Calculations on B₂AlSb₃ (I4̄m2) with PET-OMat-S (machine-learned potential) yield an elastic stiffness coefficient c44 of 28.67 GPa, a Poisson's ratio (Hill) of 0.304, an empirically predicted hardness H_V of 4.970 GPa, a speed of sound (longitudinal, polycrystalline) of 4.749 km/s, a transverse elastic wave velocity in the polycrystal of 2.518 km/s and a Debye temperature from elastic constants of 298.7 K.
With rSCAN, we obtain for MnP-type NiSi (Pnma) a mean density of states in a window of roughly ±0.2 eV centred on E_F of 0.245 states/eV per atom.